DFT results

* amorphous SiO2 with 4.1 OH per nm², pentakis(dimethylamido)tantalum adsorbed on a full inhibitor layer of (dimethylamino)trimethylsilane (bound by SiMe3(NMe2) + H* → SiC3H9* + C2H7N; 2.8 per nm²), 1.45 nm² cell: rev-vdW-DF2//r²SCAN+rVV10 (remark: not checked against measurements; one patch of a glass that a learned potential made; the slab has a lower form) molecular adsorption energy (negative if bound) -0.59 eV
* clean Si(001)-2×1, band of the antisymmetric deformation of SiH3 bonded to Si (2 modes per cell) at the reacting site after the step SiH4(g) → SiH3* + H* (at the two atoms of one dimer (bare Si and bare Si)), 2.4 nm² cell: rev-vdW-DF2 (remark: not checked against measurements; the product may have lower forms) IIR per cell (E ⊥ surface) 3.6 km/mol
* low-density amorphous InGaZnO4 (5.24 g/cm³), Zn atom (bonded to 4 O; 3.02 Å from the defect) at an O vacancy (charge +2; the missing O was bonded to 2 Ga and 1 Zn; nearest metals Ga at 2.2 Å, Zn at 2.3 Å, Ga at 2.6 Å, Zn at 3.0 Å and Ga at 3.3 Å): LAK on r²SCAN geometries (remark: such values missed their lab check; a learned potential made the glass; the structure isn't a minimum in HSE06; includes a lasting rearrangement of the glass) ⁶⁷Zn NMR quadrupolar coupling parameter C_Q 17.2 MHz
* SiH3(NiPr2) on amorphous HfO2 with 6.7 OH/nm², coverage 0.84 per nm², intact: rev-vdW-DF2//r²SCAN+rVV10 (remark: not checked against measurements; one small patch, and a learned potential made the glass) Ead (negative values indicate attraction to the surface) -0.82 eV